(100) SnSi2C3 surface (space group Imm2), t_film = 4.9 Å
functional: PBE
mean distance to the nearest neighbour: 1.870 Å
distance between the film's outermost nuclei: 3.615 Å
shortest distance between two atoms: 1.779 Å

(100) V3B4 surface (space group Immm), t_film = 5.9 Å
functional: r2SCAN
remark: doubtful: it includes the strain energy of another functional's geometry
surface energy: 3.91 J/m²